Simulation summary

We ran r²SCAN+rVV10+SOC on rhombohedral Zn₃Hg₂S₃Se₂ (R3m) and found that its computed min. direct gap is 0.275 eV.
When monoclinic yttrium copper oxide (Y₃CuO₆) (P2/m) is calculated with DFT-r2SCAN, the static dielectric constant κ is 17.4.
We ran PET-OMat-S (machine-learned potential) on tetragonal intermetallic ZrRuAu₂ (P4/mmm) and found that its cell volume per atom is 17.2 Å^3/atom.
When CsCl-type RhMn (under biaxial strain of +1.6% in the (110) plane) is calculated with DFT-r2SCAN, the calculated density is 9.308 g/cm3, the avg. NN distance r_NN is 2.611 Å, the minimum distance from Mn to its nearest neighbors is 2.611 Å, the first-shell Mn bond distance (max.) is 2.659 Å and the relative change in the (110) interplanar spacing is -1.193 %.
When RbCaSbI6 (P312) is calculated with RS-DDH, the computed min. direct gap is 3.959 eV.
When MgPd2Ag3 (P6/mmm) is calculated with r²SCAN+SOC, the DOS within ~0.2 eV of E_F is 0.284 states/eV per atom.
We ran DFT-HSE06 on orthorhombic intermetallic Hf₂Sn (Cmmm) (+2% biaxial strain in (100), no Poisson relaxation) and found that its computed E_g is 0.00 eV.
When orthorhombic scandium indium nitride (ScIn₂N₃) (Cmc2₁) (at the lattice parameters of ScGa₂N₃) is calculated with DFT-r2SCAN, the avg. NN distance r_NN is 1.982 Å and the average of the 4 shortest interatomic distances from the In site is 2.021 Å.
When tetragonal copper indium gallium telluride (Cu₂InGaTe₄) (I4̄2m) is calculated with DFT-r2SCAN, the formation energy is -0.35 eV atom⁻¹.
We ran PET-OMat-S (machine-learned potential) on trigonal intermetallic SrInBi (P3m1) and found that its bulk modulus B_0 is 24 GPa.
When tetragonal intermetallic Mg₃YZn₄ (P4/mmm) is calculated with DFT-r2SCAN, the cell volume per atom is 18.7 Å^3/atom.
When orthorhombic silver aluminum fluoride (Ag₂AlF₅) (Immm) is calculated with DFT-PBEsol (remark: doubtful), the directionally averaged hole effective mass (harmonic mean) is 4.281 m_e.
When TaCu (Pnma) is calculated with DFT-PBEsol, the lowest optical phonon frequency at Γ (imaginary shown as negative) is -47.20 cm-1.
When monoclinic lutetium indium tin oxide (Lu₂InSn₃O₆) (C2/m) (under biaxial strain of -1% in the (010) plane) is calculated with DFT-PBEsol, the lowest optical phonon frequency at Γ (imaginary shown as negative) is 43.46 cm-1.
We ran DFT (LDA) on ScIn2AlN4 (Cmmm) (-3% uniaxial strain along [001]) and found that its computed E_g is 1.02 eV.
We ran r²SCAN+D3(BJ) on tetragonal intermetallic AuCu₃ (I4/mmm) and found that its DOS within ~0.2 eV of E_F is 0.271 states/eV per atom and its ⟨v_F⟩ is 10.87 10⁵ m/s.